First-principles data

| Formula | Theory | Result |
|---|---|---|
| junction between GaN and In0.3125Al0.375Ga0.3125N grown on GaN(10−10) | HSE06 with spin–orbit coupling | theoretical band gap of GaN 3.22 eV; theoretical band gap of In0.3125Al0.375Ga0.3125N 2.79 eV |
| junction between Ga0.4375Al0.5625N and Ga0.8125In0.1875N grown on GaN(0001) | HSE06 with spin–orbit coupling | theoretical band gap of Ga0.4375Al0.5625N 4.22 eV |
| junction between In0.25Al0.625Ga0.125N and GaN grown on GaN(10−10) | HSE06 with spin–orbit coupling | theoretical band gap of In0.25Al0.625Ga0.125N 3.35 eV; theoretical band gap of GaN 3.22 eV |
| junction between Ga0.1875Al0.8125N and Al0.75In0.25N grown on Al0.5625Ga0.4375N(10−10) | HSE06 with spin–orbit coupling | theoretical band gap of Ga0.1875Al0.8125N 4.99 eV |
| junction between Al0.875Ga0.125P0.125Sb0.875 and In0.6875Al0.3125P0.5Sb0.5 grown on InAs(001) | HSE06 with spin–orbit coupling | theoretical band gap of Al0.875Ga0.125P0.125Sb0.875 1.38 eV |
| junction between LaSc0.5Ga0.5O3 and YLuO3 grown on BaTiO3(001) | a dielectric-dependent hybrid with spin–orbit coupling | theoretical band gap of LaSc0.5Ga0.5O3 6.51 eV; theoretical band gap of YLuO3 6.35 eV |